First-principles data

Ac1 Br1 S1 (P4/nmm), -2.4% uniaxial deformation along [001]
functional: r2SCAN
static dielectric constant: 11.7

Cd1 Mg6 S7 (R3m)
functional: PBEsol
static dielectric constant: 7.0

Ca2H3Br (P-3m1)
functional: PBEsol
static dielectric constant: 13.9

VCoSi (F-43m)
functional: PBEsol
remark: doubtful
static dielectric constant: 42.5

Cl2 Rb1 (I4/mmm), constrained to the CsCl2 lattice
functional: r2SCAN+D4
static dielectric constant: 8.5

ordered Cd0.4Zn0.6S (I-4m2)
functional: r2SCAN
static dielectric constant: 8.9

Cu1 K1 Na4 O2 Se1 (P4/mmm), -3% uniaxial deformation along [001]
functional: r2SCAN
static dielectric constant: 7.1

Br4 Cl2 Hf1 Rb2 (C2/m)
functional: r2SCAN
static dielectric constant: 7.4

ScVO4 (scandium orthovanadate) (Cmcm)
functional: PBEsol
static dielectric constant: 14.5

Al1 K1 Se1 Te1 (I2_12_12_1)
functional: r2SCAN
static dielectric constant: 8.6

Cs2 F6 Pd1 (P-3m1)
functional: r2SCAN+D3(BJ)-ATM
static dielectric constant: 5.7

Ag2RbPS4 (I-42m)
functional: PBEsol
static dielectric constant: 9.6

Hg1 Mg1 O3 Zn1 (P2/m), +2% uniaxial deformation along [001]
functional: PBEsol
remark: doubtful
static dielectric constant: 15.6

Cs1 Ir1 O2 (P-3m1)
functional: r2SCAN+D3(BJ)-ATM
static dielectric constant: 13.6

BaSnO3 (barium metastannate) (Cmcm)
functional: PBEsol
static dielectric constant: 14.6
measured: BaSnO3 (Pm-3m): static permittivity 18 (298 K, at 2.5 MHz)

Ca1 H6 Mg2 (P4/mmm), (110) plane strained biaxially by +2.4%, remaining dimensions unchanged
functional: LDA
static dielectric constant: 14.5

InPS2Se2 (C2)
functional: r2SCAN+D3(BJ)
static dielectric constant: 9.2

wurtzite-derived Mg2PN3
functional: r2SCAN+D3(BJ)
static dielectric constant: 9.1

cubic zirconium(IV) oxide (Fm-3m)
functional: r2SCAN
static dielectric constant: 39.7
measured: static permittivity 27.2 (cubic)

ordered CaSe0.2S0.6Te0.2 (Cm)
functional: r2SCAN
static dielectric constant: 12.5

zircon (ZrSiO4), (110) plane strained biaxially by +4.5%, remaining dimensions unchanged
functional: r2SCAN
static dielectric constant: 18.4
measured: unstrained ZrSiO4 (zircon, I41/amd): static permittivity 12.5

GaVO4 (gallium orthovanadate) (Fd-3m)
functional: PBEsol
static dielectric constant: 11.8

BeTe (F-43m)
functional: r2SCAN
static dielectric constant: 8.2

Mg2TiO4 (dimagnesium titanate) (P-3m1), sheared by +4.5% between the [1-100] and [0001] axes
functional: r2SCAN
static dielectric constant: 9.7
measured: unstrained Mg2TiO4 (Fd-3m): static permittivity 14 (ceramic)